Simulation summary

HSE run on CuIrRu(001) (P4/nmm), t_film = 10.8 Å finished: electron work function = 5.20 eV
GGA-PBEsol run on FeHf₄Si(101) (P4/mcc), t_film = 6.1 Å finished: electron work function = 3.84 eV
r2SCAN+D3(BJ)-ATM run on B₄Mo₂Zr(100) (Immm), t_film = 7.8 Å finished: electron work function = 4.31 eV
rev-vdW-DF2 run on AuCu₂Mg₃Y₃(10-10) (P-62m), t_film = 12.8 Å finished: electron work function = 3.23 eV